* dehydroxylated α-quartz SiO2(0001) with siloxane bridges, etch step (*O)2SiF2 + HF(g) + HF(g) → (*O)SiF3 + *OH + HF(g) (HF breaking the Si-O back bond, with a second HF as the proton's relay; once the site has reacted with 2 HF), 1.44 nm² surface cell: rev-vdW-DF2//r2SCAN+rVV10 (remark: not checked against measurements) E(slab with both reactants co-adsorbed) − E(slab) − ΣE(isolated molecules) -0.73 eV, overall reaction energy (isolated reactants to isolated products) -0.32 eV, reaction energy ΔE at the most favourable site found (isolated reactants to isolated products) -0.55 eV, ΔE_rxn from isolated reactants to adsorbed products (before desorption) -0.64 eV